NaScSn$_2$O$_6$ (R3) by vdW-DF-C09 -> formation energy from the elements -2.27 eV atom⁻¹